First-principles data

## reaction MoHCp(CO)3* → MoCp(CO)3* + H* on Mo(110) precovered with 9.1 CO per nm², A = 1.75 nm²
harmonic transition-state theory on optB88-vdW//rev-vdW-DF2 results
remark: the same calculation in rev-vdW-DF2 missed its lab check on clean surfaces' barriers; may be too fast, as any rise to the separated fragments isn't counted
log10 of the forward rate constant in s⁻¹ (200 °C): 12.8
log10 of the forward rate constant in s⁻¹ (300 °C): 12.8
log10 of the forward rate constant in s⁻¹ (400 °C): 12.9